Crystal & Case & Method & Length of the new Y-O bond in the product [Å] & Length of the new H-O bond in the product [Å] \\
\hline
α-cristobalite SiO2(101) with 4.9 single silanols per nm² & reaction O-Y(MeCp)2* + H2O → O-Y(MeCp)(OH)* + MeCpH (co-reactant's ligand exchange; following O-H* + Y(MeCp)3 → O-Y(MeCp)2* + MeCpH; the grafted Y is bonded to one O and one OH of the surface), 1.63 nm² cell & r²SCAN+rVV10 & 2.06 & 1.00 \\